DFT results

We ran PBEsol on ordered Cd0.6Hg0.4Te in Imm2, no. 44 and found that its bulk modulus is 41 GPa. We ran PBEsol on a (10-10)-oriented film of MgIn2As2 (about 10 Å thick (on the ordered crystal's own axes)) and found that its work function is 4.8 eV. When the InAl4N2P3(11-20) surface in R3m, no. 160 (5.5 Å film) is calculated with r²SCAN, the calculated band gap is 1.1 eV. When L12 Pt3In in Pm-3m is calculated with r²SCAN+D3(BJ)+SOC, the density of states within about 0.4 eV of the Fermi level is 0.653 states/eV per atom. When a neutral O vacancy (site 3 of 4) in MgCu2P2O8 in C2 (52-atom cell, from the pure elements) is calculated with r²SCAN, the defect formation energy is 3.8 eV. When the Sr2Ag(001) surface in Pnma, no. 62 (11.1 Å film) is calculated with vdW-DF3-opt1 (remark: doubtful: it includes the strain energy of another functional's geometry), the surface energy is 0.5 J/m². When the La4N2O(11-20) surface in R-3m, no. 166 (9.1 Å film) is calculated with vdW-DF-cx (remark: doubtful: it includes the strain energy of another functional's geometry), the surface energy is 1.3 J/m². When a Te dopant on a Se site (next to 3 Ba and 3 La) in BaLa2Se3 in P-3m1, no. 164 (1 in 12) is calculated with PBEsol, the substitution energy is 0.9 eV.